crystal  symmetry  case  functional  result
cubic TiIrCu4 intermetallic  F-43m  +2.4% biaxial strain in the (001) plane, other dimensions held  r2SCAN  average DOS within approximately ±0.2 eV of the Fermi level 0.806 states/eV per atom; ⟨σ∥⟩ (tension positive) 9.669 GPa
tetragonal VCu intermetallic  P4/mmm  -  v2-sregTM  average DOS within approximately ±0.2 eV of the Fermi level 1.236 states/eV per atom; average vF 3.700 10⁵ m/s